Simulation summary

At the SevenNet-l3i5 (machine-learned potential) level, GaMgNi2 in P4/mmm shows a formation energy of -0.34 eV/atom. According to PBEsol, C2GaGeV4 in P-6m2 has a formation energy of -0.59 eV/atom.